Formula & Space group & Case & Theory & Remark & Result \\
\hline
CaZnSn & P63mc & r2SCAN structure & HSE06 hybrid DFT & - & Sharvin conductance per unit area through the (0001) plane 0.0512 ×10¹⁵ S/m²; Sharvin conductance per unit area through the (10$\bar{1}$0) plane 0.0756 ×10¹⁵ S/m²; Sharvin conductance per unit area through the (11$\bar{2}$0) plane 0.0765 ×10¹⁵ S/m²; Sharvin conductance per unit area through the (10$\bar{1}$1) plane 0.0711 ×10¹⁵ S/m² \\
amorphous Al2O3 with 7.2 OH per nm² & - & reaction C3H9Si* + H2O → C3H10OSi + H* at a full inhibitor layer of (dimethylamino)trimethylsilane (bound by SiMe3(NMe2) + H* → SiC3H9* + C2H7N; 2.7 per nm²), 1.11 nm² cell & rev-vdW-DF2//r2SCAN+rVV10 & r2SCAN+rVV10 missed its lab check on layers' densities and losses; one patch of a glass that a learned potential made; the slab has a lower form & energy of the adsorbed products relative to the separated reactants 0.18 eV; ΔE, separated reactants → separated products 0.40 eV; energy required to desorb the gaseous product 0.22 eV \\